1. calcite-type scandium orthoborate (R-3c): HSE06 calculated minimum direct band gap 6.29 eV, ρ 3.44 g/cm³, signed distance to the hull of all other phases (positive above) -20 meV atom⁻¹ [expt.: density = 3.45 g/cm³ (calcite type)]
2. orthorhombic Ag₃PTe₂S₂ (Pmn2₁): HSE06 calculated minimum direct band gap 0.73 eV
3. wurtzite-stannite Cu2CdGeS4 (Pmn21): HSE06 calculated minimum direct band gap 1.72 eV [expt.: band gap = 2.05 eV (orthorhombic)]
4. monoclinic lanthanum metaborate (LaB₃O₆) (C2/c): HSE06 calculated minimum direct band gap 7.34 eV, ρ 4.20 g/cm³ [expt.: density = 4.18 g/cm³ (monoclinic, single crystal)]